An O atom (bonded to C, and to Al of the surface; one of 2 alike) of intact adsorbed Mo(CO)6 on clean NiAl(110) (areal coverage of 1.08 per square nanometer) was studied in r²SCAN ΔSCF on r²SCAN+rVV10 geometries (remark: its lab check passed, but had no case like this; at best metastable, as a reacted form is lower), where its core-level O 1s binding energy (from the Fermi level, calibrated to one measured line) equals 531.67 eV.
an isolated C⁰–Rh⁰ atom pair (lowest electronic state obtained, classical binary collision, repulsive part of the potential only, energy in the centre-of-mass frame) was studied in scalar-relativistic LDA (remark: not checked against measurements), where its momentum-transfer cross section (at 100 eV) equals 2.25 Å², its momentum-transfer cross section (at 300 eV) equals 1.42 Å², its momentum-transfer cross section (at 1000 eV) equals 0.692 Å² and its momentum-transfer cross section (at 3000 eV) equals 0.305 Å².
Within harmonic transition-state theory on rev-vdW-DF2, H loss from adsorbed Mo(NH₃)Cl₃ to give Mo(NH₂)Cl₃* and H* on β-Mo₂N(001) with Mo/N termination (remark: this method missed its lab check on barriers) is found to have a log10 of the forward rate constant in s⁻¹ (200 °C) of 4.8, a log10 of the forward rate constant in s⁻¹ (300 °C) of 6.0, a log10 of the forward rate constant in s⁻¹ (400 °C) of 7.0 and a log10 of the backward rate constant in s⁻¹ (300 °C, per site at unit coverages) of -1.5.
Within B3LYP-D4/C-PCM, the oxidative attack of H₂O₂ on the Ge–Si bond of the Ge(SiH₃)F₂–SiH₃ cluster model of SiGe in water (stepwise oxidation mechanism, 3 additional explicit waters, etchant concentration 1 mol/L) (remark: this method missed its lab check; ωB97M-V's barriers for Ge and SiGe are far above those from measured etch rates) is found to have a Gibbs energy rise at 25 °C (between the two points that set ωB97M-V's barrier) of 52.7 kJ/mol.
Cleavage on the (111) plane of barium difluoride (space group Fm3̄m) (isostructural with calcium fluoride) was studied in DFT (r2SCAN) (remark: this method missed its lab check; leaves out plastic flow and lattice trapping), where its Griffith mode-I fracture toughness equals 0.228 MPa m^0.5.
Within rev-vdW-DF2 with HSE06 band edges, Ta at an interstitial site (Taᵢ) in diamond-cubic germanium (each chemical potential set to the energy per atom of the pure element) (remark: an unsure finite-size correction; a lower state may be missing; not checked against measurements) is found to have a formation energy with Fermi level in mid gap of 4.02 eV and a most stable charge with Fermi level in mid gap of 1 e.
Within scalar-relativistic r²SCAN, an isolated C⁰–K⁰ atom pair (lowest-energy electronic solution found, interaction potential in units of the bare nucleus–nucleus Coulomb energy) (remark: not checked against measurements) is found to have a screening function (0.1 Å apart) of 0.521, a screening function (0.125 Å apart) of 0.459, a screening function (0.15 Å apart) of 0.408, a screening function (0.2 Å apart) of 0.327, a screening function (0.25 Å apart) of 0.261 and a screening function (0.3 Å apart) of 0.209.
Within HSE06 on r²SCAN geometries, an O atom (bonded to 2 In and 1 Zn; 3.38 Å from the defect) at an O vacancy holding one H (charge +1; as H on metal; the missing O was bonded to 2 Ga and 1 Zn; nearest metals Zn at 2.0 Å, Ga at 2.5 Å, Ga at 3.3 Å, In at 3.6 Å and In at 3.7 Å) in a-InGaZnO₄ (low density, 4.75 g/cc) (remark: such values missed their lab check; a learned potential made the glass; includes a lasting rearrangement of the glass) is found to have a quadrupole coupling C_Q of ¹⁷O of 5.47 MHz.
Within ωB97M-V//ωB97X-D3(BJ), gaseous MnI2 (name: manganese diiodide) (remark: spin-contaminated) is found to have a change in the cation's energy on relaxing from the neutral's geometry of -0.22 eV.
Within BEEF-vdW on rev-vdW-DF2 geometries, an ordered monolayer of the thiol C4H10S (R-SH → RS* + ½ H2, R = butyl) on adsorbate-free Ir(111) surface (4.49 molecules/nm², 2 per cell) (remark: this kind of calculation missed its lab check; such changes were mostly too negative) is found to have a change in work function on coating of -1.95 eV.
Within r²SCAN ΔSCF on r²SCAN+rVV10 geometries, a surface Zr atom (bonded to 6 O, and to O of the adsorbate; 1.6 Å below the adsorbate-free surface's top heavy atom) beside reacted BuPO3H2 (split into C4H10O3P (on Zr) and H (on O)) on hydroxylated m-ZrO₂(1̄11) slab with 4.5 bridge-bonded OH per nm² of surface (areal coverage of 0.75 per square nanometer) (remark: its lab check passed, but had no case like this; other products may be lower; less sure for a transition metal in a compound) is found to have a core-level Zr 3d5/2 binding-energy shift (relative to the substrate's own line) of -0.23 eV, an initial-state part of the Zr 3d5/2 shift (relative to the substrate's own line) of -0.33 eV and a final-state (screening) part of the Zr 3d5/2 shift (relative to the substrate's own line) of 0.10 eV.
Within rev-vdW-DF2//r²SCAN+rVV10, Mo(CO)6 adsorbed on a full inhibitor layer of 1-hexyne (bound by BuCCH → C6H9* + ½ H2; 5.9 per nm²) on Mo(110) (clean surface) (1.54 nm² supercell) (remark: not checked against measurements) is found to have a molecular adsorption energy (negative if bound) of -0.27 eV.
the gas-phase reaction WCl2(OiPr)4 → WCl2(OiPr)3 + OiPr was studied in a collision-limit estimate on ωB97M(2)//PBE0-D3(BJ) (remark: not checked against measurements), where its log10 of an upper bound on the high-pressure rate constant in s⁻¹ (200 °C) equals -16.6, its log10 of an upper bound on the high-pressure rate constant in s⁻¹ (300 °C) equals -10.1 and its log10 of an upper bound on the high-pressure rate constant in s⁻¹ (400 °C) equals -5.5.
Within r²SCAN-D4//ωB97X-D3(BJ), the splitting of a free GaHCl molecule into neutral GaCl and H fragments (remark: not checked against measurements) is found to have a bond dissociation energy at 0 K of 1.12 eV.
Hᵢ migration in niobium subnitride (space group P3̄1m) was studied in r²SCAN+rVV10 on rescaled r²SCAN geometries (remark: not checked against measurements; reaching this path from the most stable site may cost more), where its migration barrier for diffusion within the (001) plane (without zero-point energy) equals 0.54 eV and its migration barrier for diffusion within the (001) plane (with zero-point energy from r2SCAN) equals 0.61 eV.
The reaction C2H5S* → C2H5* + S* at a full inhibitor layer of ethanethiol (bound by EtSH → C2H5S* + ½ H2; 6.1 per nm²) on W(110) (clean surface) (1.48 nm² supercell) was studied in r²SCAN+rVV10 (remark: this method missed its lab check on layers' densities and losses; other bonds change too), where its activation barrier equals 0.48 eV.
moly disilicide (space group I4/mmm) was studied in PBEsol + non-self-consistent spin-orbit coupling on rescaled r²SCAN geometries (remark: not checked against measurements), where its bulk ballistic conductance per area at 300 K (along [100]) equals 0.117 ×10¹⁵ S/m².
Within ωB97M-V/SMD//B3LYP-D4, the aqueous cleavage of the Zn-O bond of Zn(OH)(H2O)2-OZn(OH)(H2O)2 (a cluster model of an oxide of In, Ga, Zn or Sn, such as IGZO or ITO) by acetic acid (3 further explicit waters, etchant at 1 mol/L, a path on which the metal first binds the new group) (remark: this method missed its lab check; the metal has fewer neighbors than in many solids, so may react far more easily than its film; the metal may hold too few waters; ωB97M-V's barriers on metals are below measured ones; forms with a further bridge, which can be much lower, were left out) is found to have a gas-phase electronic part of the Gibbs energy barrier at 25 °C of 30.6 kJ/mol, a continuum solvation part of the Gibbs energy barrier at 25 °C of 0.5 kJ/mol, a zero-point part of the Gibbs energy barrier at 25 °C of -2.0 kJ/mol, a thermal enthalpy part of the Gibbs energy barrier at 25 °C of -2.0 kJ/mol and an entropic (-TΔS) part of the Gibbs energy barrier at 25 °C of 3.1 kJ/mol.
surface decomposition of HCO* to CH* + O* on the Si termination of TaSi₂(101̄2) was studied in harmonic transition-state theory on RPBE//rev-vdW-DF2, where its log10 of the forward rate constant in s⁻¹ (200 °C) equals 10.7, its log10 of the forward rate constant in s⁻¹ (300 °C) equals 11.1 and its log10 of the forward rate constant in s⁻¹ (400 °C) equals 11.5.
TaF₂* + NH* formation from Ta(NH)F₂* on the (101̄1) plane of ε-TaN with a terminating N layer was studied in rev-vdW-DF2 (remark: the saddle has no imaginary mode on a rigid slab), where its Ta-N distance in the transition state (breaking bond) equals 3.10 Å, its net Bader charge on the adsorbate in the transition state equals -0.61 e and its zero-point correction to the forward barrier equals -0.01 eV.
Within ωB97X-D3(BJ), gaseous GeH2Et⁻ (singlet, anion of: ethyldihydridogermanium) is found to have a Hirshfeld charge on the Ge atom of -0.33 e, a Hirshfeld charge on each lone H on the central Ge of -0.16 e and a Hirshfeld charge on the ethyl ligand of -0.34 e.
Within harmonic transition-state theory on RPBE//rev-vdW-DF2, the surface step RuO(OH)(ads) → RuO₂(ads) + H(ads) on CsCl-structured RuSi(110) with mixed Ru/Si termination (remark: the surface itself rearranges) is found to have a log10 of the backward rate constant in s⁻¹ (300 °C, per site at unit coverages) of 2.5.
A neutral P atom on Ge's site in H-covered Ge(001)-2×1 (1.28 nm² cell) was studied in HSE06-D3(BJ)//r²SCAN+rVV10 (remark: r2SCAN+rVV10 missed its lab check), where its segregation energy from the ninth atomic layer to the sixth atomic layer (negative if favourable) equals -0.01 eV and its segregation energy from the ninth atomic layer to the top atomic layer, with that site's H gone to the gas as ½ H2 (negative if favourable) equals -0.95 eV.
Within HSE06 ΔSCF on r²SCAN geometries, an In atom (with a share of the trapped electrons; neighbours O at 2.08, 2.13 and 2.17 Å; nearest metal In at 2.84 Å; 1.72 Å from the defect) at an O vacancy (charge 0; the missing O was bonded to 2 In and 2 Zn; nearest metals In at 1.7 Å, In at 2.2 Å, Zn at 2.2 Å, Zn at 2.6 Å and In at 3.4 Å) in In-Ga-Zn oxide (amorphous, 4:2:3 metal atomic ratio) (remark: not checked against measurements; a learned potential made the glass) is found to have a core-level In 3d binding-energy shift (relative to its element's mean in the defect-free film) of -0.30 eV.